AlGeSe (R-3m) / HSE06+D3 / calculated band-gap energy 1.3 eV
TlCaPb2SnV3O12 (P-1), (001) surface / DFT-r2SCAN / γ_surf 0.3 J/m2
Cs2Ga2O(BO3)2 (P321, #150) / DFT-HSE06 / calculated band-gap energy 5.5 eV
YAl3C3 (Pbca, #61) / DFT-r2SCAN / density ρ 3.91 g/cc / ΔE vs. competing phases -81 meV/atom / cohesive energy per atom 5.82 eV per atom
Zn3Al2Ge3P8 (I-43m) / r2SCAN+rVV10 / elastic shear modulus 51 GPa / modulus of elasticity in tension 126 GPa
SmRu2Si2 (I4/mmm, #139) / DFT (LDA) / formation energy -0.9 eV per atom
Bi2B3Br3(114) slab (I4/mcm, #140) / r2SCAN+rVV10 (remark: perhaps lowered by a distortion) / γ_surf 0.2 J/m2
Si4BiAsH4 (R3m) / HSE06+D3 / volume per atom 18 Å^3/atom